When polar orthorhombic (Pca21) HfO2 with Y on 6.25% of the cation sites and compensating vacancies on 1.56% of the O sites ((111) film at -3% biaxial strain, one quasi-random Hf30Y2O63 cell, uniform polarization reversal with oxygen crossing the cation planes, through Pbcm) is calculated with LDA (remark: not checked against measurements), the transition-state energy for polarization switching, relative to the initial polar state is 138.8 meV per formula unit, the ΔE(reversed − initial), same dopant site occupancy is 11.1 meV per formula unit and the spontaneous polarisation along c, taken as half the switched charge is 66.5 μC/cm2.

We ran harmonic transition-state theory on rev-vdW-DF2 on the reaction Al(C2H5)(Cp)* → Al(C2H5)* + (Cp)* on Al/Ru-terminated RuAl(110) (remark: this method missed its lab check on barriers) and found that its log10 of the reverse rate coefficient in s⁻¹ per surface site at 300 °C, for unit coverages of the reacting species is 8.7.

We ran RPBE on a single Ag adatom at a close-packed step of fcc Co(100) (remark: the same calculation in r2SCAN+rVV10 missed its lab check on barriers) and found that its migration barrier on the upper terrace, by hopping is 0.253 eV, its barrier to adatom hopping along the ascending step edge, on the lower terrace side is 0.133 eV, its descent saddle-point energy for the hop mechanism, relative to the upper-edge adsorption site is 0.455 eV, its Ehrlich–Schwoebel barrier for hopping (step-descent saddle energy minus terrace saddle energy) is 0.189 eV, its Ea for step descent by exchange (initial state at the upper step edge) is 1.018 eV and its additional step-edge barrier for exchange descent, taken as descent saddle energy minus terrace saddle energy is 0.751 eV.

We ran r²SCAN on Ga on Zn's site next to Na on Zn's site in wurtzite ZnO [P63mc] (charge 0, C1 symmetry, local vibrational mode: the highest of 3 found about its light atoms, mostly of atoms other than the defect's Na) (remark: the defect has a further local mode, which wasn't calculated) and found that its fraction of the mode's kinetic energy on one O atom 2.21 Å from the defect Na atom is 0.79, its kinetic energy fraction of the mode localized on a Ga atom near the defect is 0.07, its fractional contribution of a nearby oxygen atom to the kinetic energy of the mode (greater of 2 such contributions) is 0.05 and its normalised kinetic energy distribution (KED) weight of the O atom contributing less to the mode out of 2 nearby is 0.02.